Computed values

We ran vdW-DF on Ta3Nb2Ni [Cmmm, #65] and found that its density of states within about 0.2 eV of the Fermi level is 0.931 states/eV per atom.
We ran DD-RSH-CAM on selenium disulfide [P-3m1, #164] and found that its calculated smallest direct gap is 1.270 eV.
We ran DFT (PBEsol) on MgCeNi2P2 [P-3m1] and found that its bulk modulus is 105 GPa.
When ScGaO3 [C2/c] is calculated with DFT (PBEsol), the electron effective mass is 0.48 m_e.
We ran LAK on niobium dioxide [Fmm2, #42] and found that its calculated band gap is 0.00 eV. In experiments on NbO2 (I41/a), the band gap is 0.88 eV.
When gamma-tungsten oxide (W18O49) (-0.75% (001) biaxial strain) is calculated with optB86b-vdW, the density of states within about 0.4 eV of the Fermi level is 0.188 states/eV per atom.
We ran HSE06 hybrid DFT on Hf5NbC3 [P31m, #157] and found that its calculated band gap is 0.00 eV.
When BeCu2GeS4 [I-4, #82] (-1% (001) biaxial strain) is calculated with r2SCAN meta-GGA, the calculated smallest direct gap is 1.499 eV.
We ran r²SCAN-L on NbSn3S2Se6 [P3m1, #156] and found that its density of states within about 0.4 eV of the Fermi level is 0.226 states/eV per atom.
When CS14 [R-3m] is calculated with DFT-LDA (remark: without LO-TO splitting), the highest zone-center phonon is 1532 cm-1.
When Nb3PbO6 [P6_322, #182] is calculated with r2SCAN meta-GGA, the formation energy is -2.44 eV/atom.
We ran MACE-MPA-0 (machine-learned potential) on LiY2RuO6 [P2_1/c, #14] and found that its lowest optical phonon at the zone centre (negative if imaginary) is 71.63 cm⁻¹.